We ran DFT (r2SCAN) on TiNb3C2N2 (space group P-6m2, no. 187) and found that its bulk elastic modulus is 305 GPa.

We ran RPBE on ordered Ta0.5Nb0.5O2 (space group Cmmm, no. 65) (remark: doubtful: it includes the strain energy of another functional's geometry) and found that its formation energy per atom is -2.38 eV atom⁻¹.

When a two-dimensional structure of TlGeTe is calculated with DFT (LDA), the average in-plane Young's modulus of the sheet is 61.85 N/m.

We ran DFT (PBEsol) on ordered Ge0.75Si0.25O2 (space group Cmmm, no. 65) (+3% biaxial strain in the (001) plane) and found that its volume is 9.4 A^3/atom.

We ran LDA+U on Pb3Zr2TiO9 (space group Pm, no. 6) and found that its electron effective mass is 1.51 m_0.

When PtNiSi2 (space group Pmn2_1, no. 31) (+1.6% biaxial strain in the (100) plane, other dimensions held) is calculated with SevenNet-l3i5 (machine-learned potential), the energy relative to the unstrained structure is 7.138 meV atom⁻¹ and the average in-plane stress (tensile positive) is 5.038 GPa.

We ran DFT (PBE) on PbFCl (space group F-43m, no. 216) and found that its unit cell dimension a is 6.614 angstrom, its density ρ is 6.007 g/cm3 and its average nearest-neighbor distance ⟨d_NN⟩ is 2.864 angstrom. As measured, PbFCl (tetragonal, P4/nmm) has a density of 7.05 g/cm³ (298 K).

When LaLuGa2O6 (space group I-42m, no. 121) is calculated with DFT (LDA) (remark: doubtful: it includes the strain energy of another functional's geometry), the formation energy per atom is -3.02 eV atom⁻¹.

We ran DFT (PBE) on ordered AlP0.75As0.25 (space group R3m, no. 160) (+4.5% shear strain between [0001] and [11-20]) (remark: without LO-TO splitting) and found that its highest-frequency Γ mode without LO–TO splitting is 447 cm⁻¹.

We ran DFT (PBEsol) on ordered CsCl0.5Br0.5 (space group P4/mmm, no. 123) (+1.5% biaxial strain in the (001) plane) and found that its ε_⊥ (normal to the (001) plane) is -0.692 %.

When a two-dimensional structure of Ga2SeTe2 is calculated with DFT (PBE), the DOS within ~0.2 eV of E_F is 0.393 states/eV per atom.

We ran SevenNet-0+D3(BJ) (machine-learned potential) on ordered Na0.25Li0.75H (space group Pmmm, no. 47) (+1.5% biaxial strain in the (100) plane, other dimensions held) and found that its energy relative to the unstrained structure is 1.522 meV atom⁻¹ and its average in-plane stress (tensile positive) is 1.803 GPa.

When Mg10Al3Cd (space group Cm, no. 8) is calculated with PET-MAD-S 1.6 (machine-learned potential) (remark: without LO-TO splitting), the highest-frequency Γ mode without LO–TO splitting is 316 cm⁻¹.

We ran DFT (PBE) on ScInN2 (space group C2/m) (+0.8% biaxial strain in the (001) plane) and found that its unit cell dimension a is 10.91 angstrom, its cell length b is 3.296 angstrom, its lattice parameter c is 5.610 angstrom, its density ρ is 6.271 g/cm3, its average nearest-neighbor distance ⟨d_NN⟩ is 2.284 angstrom and its shortest Sc–neighbor distance in the first coordination shell is 2.268 angstrom.

When C15 YFe2 is calculated with CHGNet 0.3.0 (machine-learned potential), the volume is 16.1 A^3/atom.

We ran r2SCAN+rVV10 on W3MoSSe7 (space group P3m1, no. 156) (+1% biaxial strain in the (0001) plane) and found that its calculated E_gap is 0.83 eV.